1. NHNH adsorbed on the Rh (100) facet: optB88-vdW//rev-vdW-DF2 (remark: the same calculation in rev-vdW-DF2 missed its lab check) ΔE$_{ads}$ (negative for stable adsorption) -3.05 eV, formation energy referenced to gas-phase NH$_3$ and H$_2$ 0.13 eV
2. SiH(CH$_3$)$_3$ adsorbed on the Ir(111) surface precovered with 7.8 × 10^14 Cl atoms/cm², slab cell with a surface area of 1.03 nm²: rev-vdW-DF2 (remark: this method missed its lab check on clean surfaces; the search may have missed a lower arrangement of the layer) ΔE$_{ads}$ (negative for stable adsorption) -0.31 eV
3. NO on the hfac-covered Ru(0001) surface (1.3 hfac nm⁻²), 1.59 nm² cell, hfac: hexafluoroacetylacetonate: RPBE//rev-vdW-DF2 (remark: the same calculation in rev-vdW-DF2 missed its lab check on clean surfaces) ΔE$_{ads}$ (negative for stable adsorption) -2.21 eV